cubic disodium oxide (space group Fm-3m, No. 225)
functional: mBJ
theoretical E<sub>g</sub>^dir − E<sub>g</sub> (mBJ): 0.00 eV

hexagonal Ca<sub>3</sub>SbBO<sub>3</sub> (space group P6<sub>3</sub>/mmc, No. 194)
functional: mBJ
theoretical E<sub>g</sub>^dir − E<sub>g</sub> (mBJ): 0.14 eV